ReSTe in F-43m was studied in DFT (PBEsol), where its minimum optical phonon frequency ω_min at the Γ point (imaginary modes negative) equals 85.35 1/cm.
Within DFT (PBEsol), InMoO4F in C2/m is found to have an ε(0) of 6.2.
Within r2SCAN meta-GGA, Y2CuGe in Amm2 is found to have a density of states within about 0.2 eV of the Fermi energy of 0.630 states/eV per atom and a mean Fermi velocity ⟨vF⟩ of 2.656 10⁵ m/s.
Within WC, Hf2Nb2NiPd in P4mm (remark: doubtful: it includes the strain energy of another functional's geometry) is found to have an excess enthalpy over a mechanical mixture of P4/nmm HfNbPd and P4/nmm HfNbNi of 8.440 meV atom⁻¹.
Within r2SCAN+D3(BJ)-ATM, In2BAlAs4 in R3m (remark: doubtful: it includes the strain energy of another functional's geometry) is found to have a ΔHf of -0.11 eV per atom.
ordered Cd0.25Zn0.75O in P-4m2 was studied in r2SCAN+D4, where its minimum optical phonon frequency ω_min at the Γ point (imaginary modes negative) equals 62.68 1/cm.
Within HSE12s+SOC, CsAg2RhF6 in R-3 (under uniaxial strain of +1.6% in the [11-20] direction, other dimensions fixed) is found to have a computed minimum vertical band gap of 4.550 eV.
NaAuGeSe2 in P2/c was studied in DFT (PBEsol), where its incompressibility equals 26 GPa.
Li2LuYSe4 in P2/m was studied in r2SCAN+D3(BJ), where its directional harmonic mean hole mass ⟨1/mh*⟩⁻¹ equals 0.708 m_0.
Sc2RuZn2 in I4/mmm was studied in BEEF-vdW, where its computed band gap equals 0.00 eV.
YNiP2 in I-4m2 was studied in DFT (PBEsol), where its θD from the mean sound velocity equals 521.0 K.
Within MS-B86bl, Pb3CdSnS5 in R3m (+0.5% [0001] uniaxial strain) is found to have a computed minimum vertical band gap of 0.540 eV.
Within DFT (PBEsol), Ti2Mo2C3 in C2/m (+1.5% isotropic strain within the (001) plane) is found to have an average volume per atom of 11.3 Å³ per atom.
Within r2SCAN meta-GGA, Sc2MoAl3 in R-3m is found to have a ρab (phonon-limited, 300 K) of 38.80 μΩ-cm, a phonon-limited electrical resistivity ρc at 300 K of 41.80 μΩ-cm, an electron-phonon coupling parameter of 0.438 and a mean free path of electrons at 300 K of 3.949 nm.
vanadium diselenide in R-3m was studied in vdW-DF2, where its average volume per atom equals 23.7 Å³ per atom.
Zr4Cu3PdAl4 in P2/m was studied in optB88-vdW (remark: doubtful: a missing or small moment may come from starting with too little spin, or none), where its density of states within about 0.4 eV of the Fermi energy equals 0.975 states/eV per atom and its highest spin magnetic moment among all atomic sites equals 0.000 μ_B.
Within HISS+SOC, RaCd2Sb2 in P-3m1 is found to have an average volume per atom of 33.6 Å³ per atom.
PtCu2Al in P4/mmm was studied in BEEF-vdW, where its density of states within about 0.4 eV of the Fermi energy equals 0.362 states/eV per atom.
MgSn5 in P-6m2 was studied in r2SCAN meta-GGA, where its density of states within about 0.2 eV of the Fermi energy equals 0.481 states/eV per atom, its polarization-averaged intraband plasma energy equals 8.442 eV, its Drude ħω_p (ab-plane component) equals 9.127 eV, its bare c-axis plasma frequency ωp,c equals 6.869 eV, its orientationally averaged ρλ figure of merit equals 8.894 10⁻¹⁶ Ω m² and its in-plane ρλ product equals 8.014 10⁻¹⁶ Ω m².
CaCu2InS4 in I-42m was studied in vdW-DF-cx, where its ΔHf equals -0.94 eV per atom.
Within r2SCAN meta-GGA, LaCu2InO4 in P-3m1 (-3% isotropic strain within the (0001) plane) is found to have an energy difference ΔE with respect to the unstrained lattice of 14.53 meV atom⁻¹ and an average in-plane stress (σxx + σyy)/2 (tensile > 0) of -4.974 GPa.
Cu2PS4 in I-42m (+2.4% biaxial strain in the (001) plane) was studied in DFT (PBEsol), where its average volume per atom equals 18.9 Å³ per atom.
Within WC, NbCd2Ag in P4/mmm is found to have an average volume per atom of 18.3 Å³ per atom.
BaMg2O3 in Immm was studied in PET-OMAD-S (machine-learned potential), where its lattice thermal conductivity (κxx + κyy + κzz)/3 at 300 K equals 8.250 W/(m·K) and its average κL at 300 K (isotopically pure) equals 8.412 W/(m·K).
Within DFT (PBEsol), Ti4S3O3 in C2 (remark: doubtful: the cell and its end members may not have kept one structure) is found to have an excess enthalpy over a mechanical mixture of Immm Ti2O3 and Immm Ti2S3 of 164.0 meV atom⁻¹.
Within DFT (PBEsol), HfAgZn4 in P4/mmm is found to have an incompressibility of 112 GPa.
Within DFT (PBEsol), TaV5W2 in I4/mmm is found to have a resistivity ρ at 300 K of 14.8 μΩ-cm.
Within DFT (PBEsol), InGaAsSb in Pmm2 is found to have an average volume per atom of 28.3 Å³ per atom.
Within PET-OMat-S (machine-learned potential), Al4SnSiTe2 in I-4 is found to have an elastic tensor component C44 of 30.24 GPa, an isotropic Poisson ratio (VRH) of 0.275, a polycrystalline longitudinal sound velocity of 4.636 km s⁻¹, a polycrystalline transverse sound velocity of 2.583 km s⁻¹ and a θD from the mean sound velocity of 278.8 K.
Within HSE06 hybrid DFT, TaNb2Mo in Immm is found to have a computed band gap of 0.00 eV.
PbBrI in R-3m (+2% isotropic strain within the (0001) plane) was studied in r2SCAN+D3(BJ), where its minimum optical phonon frequency ω_min at the Γ point (imaginary modes negative) equals 16.50 1/cm.
AcCuOTe in P4/nmm (+2% isotropic strain within the (001) plane) was studied in r2SCAN+D4, where its computed minimum vertical band gap equals 1.321 eV.